First-principles data

[HSE06] TaZr4N7 (C2/m): computed smallest direct gap = 1.09 eV, computed electronic band gap E_g with SOC included = 0.58 eV, density ρ = 7.62 g/cc, energy above the convex hull of competing phases = 35 meV per atom